DFT results

cubic Fe3As (Pm-3n)
functional: SOGGA
remark: without LO-TO splitting
highest Γ-point phonon frequency: 385 cm-1

orthorhombic Co6IrRu (Pmm2)
functional: MACE-MPA-0 (machine-learned potential)
remark: without LO-TO splitting
highest Γ-point phonon frequency: 245 cm-1